DFT results

DD-r2SCANH predicts that LiNbO3-type ZnTiO3 (space group R3c) (-1.5% biaxial strain in the (0001) plane) has a calculated minimum direct band gap of 5.006 eV. When unstrained ZnTiO3 (R-3) is measured, the band gap is 3.06 eV.
HSEsol gives Cd2 S2 Sn1 Te1 (space group P3m1) (keeping the Pb$_2$SnS$_2$Te lattice) a calculated minimum direct band gap of 0.409 eV.
evGW@r2SCAN gives As2 Ca1 Ga2 (space group R$\bar{3}$m) a calculated minimum direct band gap of 0.694 eV.
ωB97X predicts that Al2 Sr1 Te4 (space group I422) (-2.25% biaxial strain in (001), no Poisson relaxation) has a calculated minimum direct band gap of 6.591 eV.